Computed values

1. isolated Ag adatom on Ru(0001): transition-state theory on RPBE with r2SCAN+rVV10's prefactor (remark: the same calculation in r2SCAN+rVV10 missed its lab check on barriers; only a scale, as the barrier is under 3 kT) single-path hopping rate in the most favorable direction at 25 °C 1.3e+11 s⁻¹, single-path hopping rate in the most favorable direction at 100 °C 2.1e+11 s⁻¹, single-path hopping rate in the most favorable direction at 250 °C 3.4e+11 s⁻¹, single-path hopping rate in the most favorable direction at 400 °C 4.4e+11 s⁻¹